Task: estimate the DFT (PBEsol) result for Ga5PdSc [P4/mmm, tetragonal] (remark: without LO-TO splitting).
Answer: maximum zone-center phonon frequency (no LO-TO splitting) 247 cm^-1

Task: estimate the HSE06+D3(BJ) result for PSeBr [R3m, rhombohedral] (remark: without LO-TO splitting).
Answer: maximum zone-center phonon frequency (no LO-TO splitting) 394 cm^-1

Task: estimate the r2SCAN meta-GGA result for InCuRu [P4/nmm, tetragonal] (remark: without LO-TO splitting).
Answer: maximum zone-center phonon frequency (no LO-TO splitting) 256 cm^-1

Task: estimate the PET-OMAD-S (machine-learned potential) result for Cd5MgS2Te4 [P3m1, trigonal] (at 1.5 GPa) (remark: without LO-TO splitting).
Answer: maximum zone-center phonon frequency (no LO-TO splitting) 364 cm^-1